r2SCAN predicts that He bound to the Ta vacancy in TaN [#189] (most favorable of the nonequivalent Ta sites, He surrounded by 6 N and 2 Ta atoms) has a He Bader charge of -0.06 e and a He Bader volume of 5.2 Å3.
r2SCAN predicts that an additional He atom in a-MoN (in one cell, at the highest saddle of the easiest endless path, with nearby atoms Mo 1.77, N 1.93, Mo 2.24 Å away) (remark: a learned potential made the glass) has a q_Bader(He) of -0.07 e, an estimated partial volume per He atom of 6.6 Å3 and a largest shift in a host atom's position (one molybdenum atom) of 1.03 Å.